First-principles data

InGaZnO4 [P2/m], N on O's site next to N on O's site, Ga and Zn ordered in rows, charge -1, C1 symmetry, local vibrational mode: the highest of 2; PBEsol at r²SCAN's lattice (remark: its lab check passed, but had no case like this); harmonic wavenumber: 708 cm-1
silanol-terminated SiO2 (α-cristobalite, (101) face) with 4.9 single ≡Si–OH sites per nm², O atom (in C9H17HfN2O3; bonded to C and O) of the adsorbed product of the step O-Hf(C5H5)(NMe2)2* + O3 → O-Hf(NMe2)2(C5H5O3)* (earlier: HfCp(NMe2)3 binds at O-H and loses NMe2 as HNMe2), surface coverage 0.61 nm⁻²; r²SCAN ΔSCF on r²SCAN+rVV10 geometries (remark: its lab check passed, but had no case like this; the product may have lower forms; less sure, as electrons probably drifted into a level that the hole pulls down); core-level O 1s binding energy (from the vacuum level of the adsorbate-free surface, calibrated to one measured line): 538.87 eV; core-level O 1s binding-energy shift (relative to the substrate's own line): 0.90 eV; final-state (screening) part of the O 1s shift (relative to the substrate's own line): -0.61 eV